Computed values

HSE06 predicts that Mg2HgTe3 in Cc has a calculated VBM–CBM gap of 2.0 eV.

HSE06+D3 predicts that PbB2Se4 in P21/c has a calculated VBM–CBM gap of 2.0 eV.

r2SCAN+rVV10 predicts that HfAg3Te4 in P-43m has a calculated VBM–CBM gap of 0.0 eV.

r2SCAN+rVV10 predicts that CaBi2O4 in C2/m has a calculated VBM–CBM gap of 2.1 eV.

r2SCANh predicts that Mg5Te4S in Immm has a calculated VBM–CBM gap of 1.3 eV.

r²SCAN predicts that Ir2SrGe2 in I4/mmm has a calculated VBM–CBM gap of 0.0 eV.

HSE06 predicts that La3Ga3Al2SnO14 in P321 has a calculated VBM–CBM gap of 5.5 eV.

HSE06 gives Ta2CaBa3O9 in P-3m1 a calculated VBM–CBM gap of 4.8 eV.